HgSbNI₂ (space group Amm2) / HSE06@PBE / calculated minimum direct energy gap 2.333 eV
cubic LAO (space group Pm-3m), (111) in-plane biaxial strain of +2% / r2SCAN (remark: without LO-TO splitting) / highest Γ-point phonon frequency 633 cm⁻¹